DFT results

Q: What does HISS give for an O vacancy near the interface of monoclinic HfO₂(001) on amorphous SiO₂ (d = 3.5 Å from interface 2 into the monoclinic HfO₂ layer, site with 3 Hf nearest neighbours) (remark: one site in one model; the same calculation in HSE06 missed its lab check)?
A: The (0/-1) charge transition level above the VBM of monoclinic HfO₂ is 6.15 eV and the (-1/-2) charge transition level above the VBM of monoclinic HfO₂ is 6.23 eV.